DFT results

When N on O's site near the interface of Al2O3 on GaN(0001) (0.8 Å into the amorphous Al2O3 from interface 1, the Ga face, (0001), of GaN against Al2O3, at a site bonded to 2 Al + 1 Ga) is calculated with r2SCAN (remark: one site in one model; shallow levels aren't counted), the preferred charge state in the p-type limit (Fermi level at the GaN VBM) is 1 e and the charge state with the lowest formation energy for E_F at the CBM of GaN is -1 e.

When a V_O–Cl complex near the SiO₂/polar GaN interface (interface 1 between GaN (Ga face, (0001)) and amorphous SiO₂, 0.7 Å into the SiO₂) is calculated with TASK (remark: one site in one model; shallow levels aren't counted; includes a wider rearrangement of the stack), the preferred charge state in the p-type limit (Fermi level at the GaN VBM) is 1 e and the charge state with the lowest formation energy for E_F at the CBM of GaN is -1 e.